DFT results

Crystal  Symmetry  Functional  Average volume per atom [Å³/atom]
Y$_7$Cu$_{16}$Sc$_8$GaTe$_{32}$  P1, #1  HSEsol  26.6